DFT results

Q: What does DFT (r2SCAN) give for orthorhombic Sr-Pd-Zn compound Sr2PdZn3 (#25)?
A: The mean atoms-in-molecules (AIM) charge on Sr is 1.36 e, the mean atoms-in-molecules (AIM) charge on Pd is -1.19 e and the mean atoms-in-molecules (AIM) charge on Zn is -0.51 e.

Q: What does DFT (r2SCAN) give for trigonal EuCd2P2 (europium cadmium phosphide) (#164)?
A: The europium electric field gradient (V_zz) is 1.71 ×10²¹ V/m², the EFG asymmetry parameter η at the Eu site is 0.00, the Eu quadrupolar coupling constant C_Q (absolute value) is 37.4 MHz, the frequency of the uppermost Eu NQR line is 11.2 MHz, the cadmium electric field gradient (V_zz) is 3.18 ×10²¹ V/m² and the EFG asymmetry parameter η at the Cd site is 0.00.

Task: estimate the DFT (r2SCAN) result for monoclinic Rh-Pt-Cu compound RhPtCu2 (#12).
Answer: mean atoms-in-molecules (AIM) charge on Rh -0.09 e, mean atoms-in-molecules (AIM) charge on Pt -0.45 e and mean atoms-in-molecules (AIM) charge on Cu 0.27 e

Q: What does DFT (r2SCAN) give for monoclinic Sr2Al2Si3 (strontium aluminum silicide) (#12)?
A: The E_form is -0.37 eV per atom.

Task: estimate the hybrid DFT (HSE06) result for ScIBr2 (C2/m).
Answer: calculated E_gap 3.50 eV

Task: estimate the DFT (r2SCAN) result for Sm3Ni6Ga2 (Im-3m).
Answer: number of electrons in occupied 4p states per Ga atom 2.4 and occupied Ga 4p band centre relative to E_F -3.14 eV

Task: estimate the DFT (r2SCAN) result for cubic RbLi4Ag3Cl12 (rubidium lithium silver chloride) (#204).
Answer: Cl quadrupolar coupling constant C_Q (absolute value) 34.0 MHz and frequency of the uppermost Cl NQR line 17.4 MHz

Task: estimate the DFT (r2SCAN) result for tetragonal Y-Pt-Zn-Al compound Y2Pt3ZnAl4 (#115).
Answer: interband imaginary permittivity ε″ at 0.5 eV 87, interband imaginary permittivity ε″ at 0.75 eV 44, interband imaginary permittivity ε″ at 1 eV 32, interband imaginary permittivity ε″ at 1.25 eV 22, interband imaginary permittivity ε″ at 1.5 eV 23 and interband imaginary permittivity ε″ at 2 eV 10

Task: estimate the DFT (r2SCAN) result for tetragonal Tm-Mn compound TmMn12 (#119).
Answer: number of electrons in occupied 5d states per Tm atom 2.4, occupied Tm 5d band centre relative to E_F -2.32 eV, number of electrons in occupied 3d states per Mn atom 5.6 and occupied Mn 3d band centre relative to E_F -3.38 eV

Q: What does DFT (r2SCAN) give for V5RuSi2 (P-4m2)?
A: The first-neighbor distance r(V–V) is 2.31 angstrom, the first-neighbor distance r(V–Ru) is 2.35 angstrom and the first-neighbor distance r(V–Si) is 2.59 angstrom.

Task: estimate the r2SCAN+rVV10 result for monoclinic AgCd3Br8 (silver cadmium bromide) (#12).
Answer: N(E_F) 0.14 per eV per atom

Q: What does r2SCAN+U give for cubic YNi4Au3O12 (yttrium nickel gold oxide) (#204)?
A: The abs. cross section per particle volume (small sphere in water, 400–700 nm) is 10 μm²/μm³ and the abs. cross section per particle volume (small sphere in water, 700–1350 nm) is 17 μm²/μm³.